transition-state theory on rev-vdW-DF2//r2SCAN+rVV10 run on amorphous Si3N4, surface groups: 4.3 NH2/nm² + 4.3 NH/nm², reaction [CH3O3S]* + HfCl4 → Cl* + [CH3O3S]HfCl3 at a full inhibitor layer of methanesulfonic acid (bound by MeSO3H + NH2* → CH3SO3* + NH3; 3.4 per nm²), less one molecule per cell,, supercell area 1.16 nm², p_gas = 10 Pa (remark: not checked against measurements; its edge-sharing tetrahedra may be unusually reactive; one patch of a glass that a learned potential made; the slab has a lower form; with estimated vibrations) finished: common logarithm of the forward reaction rate coefficient (per second, from the adsorbed state) at 250 °C = -7.3